Computed values

crystal  system  functional  remark  result
amorphous In-Ga-Zn-O (In:Ga:Zn = 4:2:3)  O atom (bonded to 1 In, 1 Ga and 1 Zn; 3.61 Å from the defect) at interstitial H (charge +1; as a hydroxyl; nearest metals Ga at 2.3 Å, Zn at 2.4 Å, Ga at 2.8 Å, In at 3.1 Å and Zn at 3.2 Å)  HSE06 on r²SCAN geometries  such values missed their lab check; a learned potential made the glass; the sign means little, as η is near 1  ¹⁷O NMR quadrupolar coupling parameter C_Q 4.72 MHz
the gas-phase reaction IrH(PF3)4 → Ir(PF3)4 + H  -  r²SCAN-D4//PBE0-D3(BJ)  not checked against measurements  bond dissociation enthalpy (BDE) at 298 K 337.3 kJ mol⁻¹